DFT results

[vdW-DF2] SO2 (space group I41/amd): total-energy difference E − E_Aea2 = 1009 meV atom⁻¹
[SevenNet-0 (machine-learned potential)] K2ZnSnSe4 (space group I-42m, tetragonal): second-order elastic constant C44 = 4.68 GPa, Poisson's ratio from the Hill-averaged bulk and shear moduli = 0.316, aggregate compressional wave velocity VP = 2.575 km s⁻¹, isotropic aggregate VS = 1.335 km s⁻¹, Debye temperature from elastic constants = 145.1 K